Simulation summary

ScInN2 (space group P4/mmm), +3% uniaxial strain along [001] by PBE+D3(BJ)-ATM → calculated E_gap 0.4 eV
GeScInSe4 (space group I-4m2) by LAK (remark: doubtful) → DOS within ~0.2 eV of EF 0.153 states/eV per atom
Cs2Pb2Br5I (space group Cmmm), -0.8% biaxial strain in the (010) plane by PET-OMat-S (machine-learned potential) → mean atomic volume 44 Å^3/atom
YP2 (space group P6/mmm) by DFT-PBEsol → mean atomic volume 18 Å^3/atom
β-Er2Si2O7 by DFT-r2SCAN → net magnetization 0.5 μB/atom
HfPtSe4 (space group C2/m) by vdW-DF-C09 → calculated E_gap 0.0 eV
Li4Cl3Br (space group Cmmm), -3% uniaxial strain along [100], other dimensions held by vdW-DF2 → strain energy Es 3.567 meV per atom, tension-positive uniaxial stress -2.094 GPa
Zn6S3SeTe2 (space group P3m1) by DFT-PBE → E_f -0.6 eV/atom
CdZn5S5Se (space group P3m1) by revPBE+D3(BJ) → direction-averaged hole mass mh (harmonic mean) 0.435 m_e
Fe6PtNi (space group P4/mmm) by DFT-PBEsol → minimum optical phonon frequency ω_min at the Γ point (imaginary modes negative) 127.5 cm⁻¹
tetragonal ThAs2 by DFT-PBEsol → DOS within ~0.2 eV of EF 0.363 states/eV per atom, G_VRH 45.48 GPa, E_VRH 118.6 GPa, stiffness matrix element C11 173.7 GPa, stiffness matrix element C12 83.97 GPa, stiffness matrix element C13 67.60 GPa
SiGe (space group Pmma) by PET-OMAD-S (machine-learned potential) → mean atomic volume 21 Å^3/atom